First-principles data

DFT-PBEsol gives the (110) surface of NbPd2 [I4/mmm] (7.1 Å film) a work function Φ of 4.7 eV.

DFT-PBEsol gives Ni on the Zn site (site 4 of 5) in orthorhombic Sr2PtZn7 [C222] (1 in 21) a near-Fermi-level density of states (DOS, window half-width ≈ 0.4 eV) of 0.485 states/eV per atom.

DFT-PBEsol gives hexagonal Au2In3 [P63/mmc] a K0 of 80 GPa.

r2SCAN+SOC gives tetragonal WNi3Zn2(101) surface [P4/mmm] (10.3 Å film) (remark: doubtful: it includes the strain energy of another functional's geometry) a surface energy γ of 2.4 J/m2.

r2SCAN+rVV10 gives Sc on the Ca site (17-fold site) in tetragonal CaSi3 [I4/mmm] (1 in 16) a near-Fermi-level density of states (DOS, window half-width ≈ 0.4 eV) of 0.319 states/eV per atom.

r2SCAN+rVV10 predicts that tetragonal Li2CrF6 [P42/mnm] has a largest atomic spin magnetic moment of 1.724 μB.

HISS gives monoclinic ordered Ta0.25Nb1.75N3 [Pm] a computed band gap of 0.0 eV.

LDA+U predicts that fluorite protactinium(IV) oxide has a near-Fermi-level density of states (DOS, window half-width ≈ 0.4 eV) of 0.999 states/eV per atom.

r2SCAN+D3(BJ)-ATM predicts that a neutral Mo vacancy (site 3 of 4) in monoclinic ordered W0.6875Mo0.3125 [Pm] (32-atom cell, W-rich) has an E_form of 3.7 eV.

DFT-HSE06 predicts that trigonal In2AlAs3(10-10) surface [P-3m1] (13.6 Å film) (remark: doubtful: it includes the strain energy of another functional's geometry) has a surface energy γ of 0.4 J/m2.

DFT-r2SCAN gives Ta on the W site in monoclinic LuWO4 [P2/c] (1 in 4) a lattice parameter a of 5.052 angstrom, a b-axis length of 5.473 angstrom, a cell length c of 5.175 angstrom, an average distance from the dopant site to its 6 nearest neighbors of 2.013 angstrom and an atomic volume change ΔΩ/Ω0 of 0.353 %.

DFT-PBEsol gives a neutral Nb vacancy (site 1 of 2) in α-niobium(IV) oxide (48-atom cell, O-rich) an E_form of -5.2 eV.